| Crystal | Symmetry | Case | Functional | Result |
|---|---|---|---|---|
| CaBe4CN2 | P-3m1 | (10-12) surface | r2SCAN | surface energy 0.7 J m-2 |
| Fe₃GaO₆ | R3 | - | r²SCAN+U | magnetization M 0.5 Bohr magnetons per atom |
| SrCd2O3 | P-3m1 | - | r2SCAN | shear modulus G 47 GPa; Young's modulus 126 GPa |
| Hf₂N₂O | P1 | - | HSE06 | calculated minimum direct band gap 3.29 eV; D_calc 10.48 g/cm^3; formation energy with respect to competing phases 8 meV atom⁻¹ |